Simulation summary

## 1T-MoS2 [P-3m1, #164], at 2 GPa
r2SCAN+rVV10 results
lattice constant a: 3.207 Å
lattice constant c: 5.786 Å
density: 5.156 g/cm³
mean distance to the nearest neighbour: 2.412 Å
shortest distance from Mo to another atom: 2.412 Å
experiment: MoS2 (1T, P-3m1) at ambient pressure: a = 3.19, c = 5.945 Å (single crystal, single-crystal X-ray diffraction); MoS2 (molybdenite, P63/mmc) at ambient pressure: density 4.9982 g/cm³ (299 K, X-ray diffraction)

## C12H12N2Se2 [P-1], at 3 GPa
HSE06+D3 results
lattice constant a: 6.420 Å
lattice constant b: 6.965 Å
lattice constant c: 7.142 Å
density: 2.195 g/cm³
mean distance to the nearest neighbour: 1.197 Å
mean distance from the Se site to its first shell of neighbours: 1.896 Å

## Ca1 O8 Rb2 Se2 [R-3m, #166], -2.25% biaxial strain in the (0001) plane
hybrid DFT (HSE06) results
lattice constant a: 5.612 Å
lattice constant c: 22.16 Å
density: 4.096 g/cm³
mean distance to the nearest neighbour: 1.867 Å
shortest distance from Ca to its first shell of neighbours: 2.509 Å
longest distance from Ca to its first shell of neighbours: 2.509 Å

## Mo2 Se8 Zr1 [P-3m1, #164]
r2SCAN+D3(BJ) results
lattice constant a: 7.569 Å
lattice constant c: 6.318 Å
density: 4.846 g/cm³
mean distance to the nearest neighbour: 2.325 Å

## Pd1 Rh2 [P-3m1, #164]
DFT (PBEsol) results
lattice constant a: 2.694 Å
lattice constant c: 6.605 Å
density: 12.49 g/cm³
mean distance to the nearest neighbour: 2.654 Å

## Co1 O4 V1 [Cmmm, #65]
DFT (r2SCAN) results
lattice constant a: 6.167 Å
lattice constant b: 6.247 Å
lattice constant c: 2.829 Å
density: 5.299 g/cm³
mean distance to the nearest neighbour: 1.871 Å
shortest distance from O to its first shell of neighbours: 1.865 Å

## Pd3S [Cmcm], +1.5% uniaxial strain along [100]
DFT (r2SCAN) results
lattice constant a: 7.469 Å
lattice constant b: 5.333 Å
lattice constant c: 6.335 Å
density: 9.247 g/cm³
mean distance to the nearest neighbour: 2.317 Å
shortest distance from S to its first shell of neighbours: 2.295 Å
experiment: unstrained Pd3S (orthorhombic high-temperature phase, Ama2): density 9.57 g/cm³ (quenched, X-ray)

## K1 O6 Ru2 Sc1 [P4/mmm, #123], at 6 GPa
DFT (r2SCAN) results
lattice constant a: 3.893 Å
lattice constant c: 7.383 Å
density: 5.673 g/cm³
mean distance to the nearest neighbour: 2.049 Å
shortest distance from K to its first shell of neighbours: 2.752 Å
longest distance from K to its first shell of neighbours: 2.936 Å